First-principles data

RbAgCdTe<sub>2</sub> (No. 119)
functional: DFT-PBEsol
remark: doubtful
low-frequency dielectric constant: 14.4

PtGeS (No. 198)
functional: GAM
remark: doubtful
conduction-band effective mass: 0.38 m_e

VMoIrCu (No. 47)
functional: PET-OMat-S (machine-learned potential)
remark: without LO-TO splitting
highest Γ-point phonon frequency: 243 cm-1

Ag<sub>2</sub>Ga<sub>2</sub>SSe<sub>3</sub> (No. 5), +0.8% biaxial strain in the (001) plane
functional: DFT-PBEsol
strain energy E<sub>s</sub>: 0.709 meV atom⁻¹
average in-plane stress (σ<sub>xx</sub> + σ<sub>yy</sub>)/2 (tensile > 0): 0.612 GPa

Ge<sub>3</sub>S<sub>2</sub>Te (No. 164)
functional: DFT-PBEsol
lowest Γ-point phonon frequency excluding acoustic modes (imaginary reported as negative): -110.6 cm-1

Ba<sub>2</sub>CdTeO<sub>6</sub> (No. 148), +1.2% biaxial strain in the (0001) plane
functional: SevenNet-0+D3(BJ) (machine-learned potential)
atomic volume: 15.1 Å^3/atom

ordered Cs<sub>2</sub>S<sub>0.5</sub>Se<sub>0.5</sub> (No. 123)
functional: DFT-r2SCAN
lowest Γ-point phonon frequency excluding acoustic modes (imaginary reported as negative): 38.54 cm-1

KLiMgTe<sub>2</sub> (No. 119)
functional: TASK
hole effective mass (harmonic mean over directions): 0.714 m_e